First-principles data

| Compound | Space group | Case | Theory | Vibrational energy ħω of F in the fixed host (lowest of three modes) [meV] | Vibrational energy ħω of F in the fixed host (middle of three modes) [meV] | Vibrational energy ħω of F in the fixed host (highest of three modes) [meV] |
|---|---|---|---|---|---|---|
| W$_{2}$C (tungsten semicarbide) | P$\bar{3}$1m | F bound to the W vacancy, fluorine with 3 W and 1 C in its coordination shell | r2SCAN | 29 | 35 | 58 |